diamond cubic silicon (Fd-3m), nearest-neighbor Ga_Si–C_i pair, charge -1, Cs symmetry, atom: the defect's C, with 3 Si as neighbours by r2SCAN => Einstein wavenumber ν̃_E in the stiffest direction with the remaining atoms held fixed 983 cm⁻¹, second-highest vibrational wavenumber from the single-atom partial Hessian (all other atoms frozen) 694 cm⁻¹, Einstein wavenumber along the softest principal axis (all other atoms fixed) 186 cm⁻¹
HfN (Fm-3m), Ru migration by the vacancy mechanism, on N's site, paired with a vacancy of N by r2SCAN (remark: not checked against measurements; activation energies built on it missed their lab check) => migration barrier in all three dimensions 3.11 eV, E_saddle,max (solute hops) − E_min (solute–vacancy pair) 1.95 eV
the reaction HN(CH3)2* → N(CH3)2* + H* on Al/Co-terminated CoAl(110) by rev-vdW-DF2 (remark: this method missed its lab check) => activation energy from the adsorbed reactant 0.95 eV, transition-state energy referenced to the vapor-phase reactant -0.14 eV
isolated slab with 8 metal-atom layers built from bulk P42/nmc ZrO2 in the (112) orientation, orientation given in the axes of a 3.6 × 3.6 × 5.2 Å cell, both faces clean by HSE06 on r2SCAN+rVV10 geometries (remark: not checked against measurements) => energy of the parent bulk crystal relative to the bulk monoclinic (P21/c) phase 95.3 meV per cation
O_i defect in amorphous In-Ga-Zn oxide, cation ratio In:Ga:Zn = 3:1:1 by r2SCAN (remark: a learned potential made the glass; not checked against measurements, and a related check on crystals missed) => standard deviation over sites of the Fermi level at which charge states 0 and -2 have equal formation energy 0.24 eV, standard deviation across defect sites of the 0/-2 thermodynamic transition level measured from the valence band edge 0.23 eV
neutral Na atom interacting with a neutral Kr atom in vacuum, most stable electronic state found, E = 0 for the dissociated atoms by scalar-relativistic LDA (remark: not checked against measurements) => E_int at R = 0.2 Å 7599.7 eV, E_int at R = 0.25 Å 4782.4 eV, E_int at R = 0.3 Å 3134.6 eV, E_int at R = 0.35 Å 2131.4 eV, E_int at R = 0.4 Å 1503.3 eV, E_int at R = 0.45 Å 1097.8 eV
beta-Si3N4 (0001) surface, 6.0 NH2/nm² + 6.0 NH/nm², reaction N-H* + SiPh(OMe)3 → N-SiPh(OMe)2* + MeOH (first ligand exchange), lateral cell area of 1.50 nm² by transition-state theory on HSE06-D3(BJ)//r2SCAN+rVV10 (remark: r2SCAN+rVV10 missed its lab check on barriers; a higher saddle may lie on the way) => log k (base 10, s⁻¹) referenced to the adsorbed state, T = 100 °C -1.5, log k (base 10, s⁻¹) referenced to the adsorbed state, T = 200 °C 1.3, log k (base 10, s⁻¹) referenced to the adsorbed state, T = 300 °C 3.2, log k (base 10, s⁻¹) referenced to the adsorbed state, T = 400 °C 4.5
N on O's site in amorphous In-Ga-Zn oxide (In:Ga:Zn = 1:1:2), at an O site originally bonded to Ga at 1.92 Å, Zn at 1.94 Å, Zn at 2.03 Å, In at 2.20 Å by r2SCAN (remark: a learned potential made the glass; not checked against measurements, and a related check on crystals missed; one site in one model) => energy of reaction of ½N2 with the oxygen vacancy of charge 0 to give a filled site of charge -1 (Fermi level at the bottom of the conduction band, negative if energetically favourable) 0.19 eV, energy of reaction of ½N2 with the oxygen vacancy of charge +2 to give a filled site of charge -1 (Fermi level at the bottom of the conduction band, negative if energetically favourable) 0.61 eV